Calculated properties

At the PET-OMat-S (machine-learned potential) level, Mn4VFeTi2N2 (space group I4/mmm, no. 139) shows a G_Hill of 88.09 GPa, a VRH-averaged elastic modulus E of 230.7 GPa, a Voigt-Reuss-Hill Poisson ratio ν_VRH of 0.309, an aggregate compressional wave velocity VP of 6.865 km s⁻¹, a polycrystalline transverse sound velocity of 3.606 km s⁻¹ and a θD from the mean sound velocity of 539.2 K.
According to PET-OMat-S (machine-learned potential), Ir3Ni2 (space group I4/mmm, no. 139) has a G_Hill of 141.5 GPa, a VRH-averaged elastic modulus E of 362.1 GPa, a single-crystal elastic constant C11 of 485.5 GPa, a single-crystal elastic constant C12 of 162.4 GPa, a single-crystal elastic constant C13 of 212.0 GPa and a single-crystal elastic constant C33 of 337.6 GPa.